Pd$_{2}$SrSi$_{2}$, thin film exposing the (100) face, about 8 Å thick, with Cu for the outermost Pd | TM | WF 3.81 eV
Zr$_{8}$C$_{3}$N$_{5}$ (Cm) | DFT-PBEsol | density of states N(E) averaged over approximately E$_{F}$ ± 0.4 eV 0.260 states/eV per atom
InAgKCl$_{6}$ (C2), (1 0 0)-oriented surface, 6.9 Å film | DFT (r2SCAN) | WF 6.98 eV
Pt$_{14}$RhCr (P4/mmm), neutral Pt vacancy (site 3 of 5), 32-atom cell | DFT-PBEsol | average outward relaxation of the first-neighbor shell around the defect -0.055 Å | maximum change in position of a host atom 0.086 Å